Simulation summary

orthorhombic SrH2, (1 0 1) facet, top layer SrH, then H, from the bulk band edges
functional: hybrid DFT (HSE06)
ionization potential: 4.71 eV

SrBiO3 (space group P21/c), F on O's site, site 4e at 0.34 0.04 0.24, in equilibrium with the phases into which the crystal would decompose
functional: r2SCAN with HSE06 band edges
remark: further charges may be stable
formation energy with the Fermi level at midgap: 0.84 eV

LaMgZn2 intermetallic (space group #225), (1 1 0) facet, top layer LaMgZn2, then LaMgZn2
functional: DFT (r2SCAN)
surface energy per unit area: 1.00 J/m2

Mg0.25Zn0.75WO4 (space group #13), substitutionally disordered alloy
functional: hybrid DFT (HSE06)
bandgap calculated with spin–orbit coupling (SOC): 4.51 eV
calculated Eg (direct): 4.56 eV
calculated band-gap bowing: 0.13 eV

Sr2MgPt4Sn3 intermetallic (space group #115), (1 0 0) facet, top layer SrPt2Sn2, then SrMgPt2Sn
functional: DFT (r2SCAN)
electron work function: 3.81 eV

arsenopyrite-type RuSbTe, (1 0 0) facet, top layer Te, then Ru, from the bulk band edges
functional: hybrid DFT (HSE06)
ionization potential: 5.81 eV

AgIn5Se8 (space group P-42m), Tb on Ag's site, in the growth that favours it most
functional: r2SCAN+rVV10 with HSE06 band edges
remark: further charges may be stable
formation energy with the Fermi level at midgap: 0.96 eV

yttrium magnesium vanadium oxide (Y4MgV3O12) (space group #2), (0 0 1) facet, top layer 1.5 O (out of 2 O), then MgV, from the bulk band edges
functional: hybrid DFT (HSE06)
EA: 2.94 eV

zinc telluride (ZnTe) (space group #186), zinc vacancy, Wyckoff position 2b at (1/3, 2/3, 0.12), growth conditions that minimize the defect formation energy
functional: r2SCAN+rVV10 with HSE06 band edges
remark: further charges may be stable
energy of formation for net charge -1 with the electron chemical potential at the VBM: 1.73 eV
energy of formation for net charge -2 with the electron chemical potential at the VBM: 2.49 eV

titanium telluride (TiTe5) (space group #63)
functional: r2SCAN+rVV10
exfoliation energy: 17.5 meV Å⁻²
per-atom exfoliation energy: 77 meV/atom
monolayer DOS at EF: 0.07 per eV per atom
monolayer band overlap: 0.10 eV
monolayer work function: 4.43 eV

Ba3S4I2 (space group #15), (1 1 -1) facet, top layer I, then S, from the bulk band edges
functional: hybrid DFT (HSE06)
ionization potential: 5.30 eV

HfTiPd2Cu2In2 (space group #115), (1 0 1) facet, top layer 2 Cu, then HfTi
functional: DFT (r2SCAN)
electron work function: 4.42 eV

TaFe2 intermetallic (space group #194), (10-11) facet, top layer a half layer of Fe, then 2 Fe
functional: DFT (r2SCAN)
out-of-plane displacement of outer iron atoms (positive away from the slab centre): -0.25 Å

Al2SiTe (space group I-42d), Si on Al's site
functional: r2SCAN+rVV10 with HSE06 band edges
free-to-bound emission linewidth at 300 K (hole capture in charge state -1): 0.41 eV

L12 TiCo3 (space group Pm-3m), (100) surface, ending in 2 Co over TiCo and, on the other side, ending in TiCo over 2 Co
functional: DFT (r2SCAN)
average surface energy: 2.45 J/m2
directionally averaged mean tensile surface stress f: 2.2 N/m

Hf2N2S (space group #71), hafnium self-interstitial
functional: r2SCAN with HSE06 band edges
remark: further charges may be stable
number of unpaired electrons (q = +4): 0.00
number of unpaired electrons (q = +3): 1
number of unpaired electrons (q = +2): 0.00
number of unpaired electrons (q = +1): 1
number of unpaired electrons (q = 0): 0.00